First-principles data

Crystal; Theory; Remark; n (λ = 1550 nm)
a-Te0.46Ge0.3Se0.24; r2SCAN with HSE06's shift; a learned potential made the glass; 3.662
amorphous As6Se67S27; r2SCAN with HSE06's shift; a learned potential made the glass; 2.511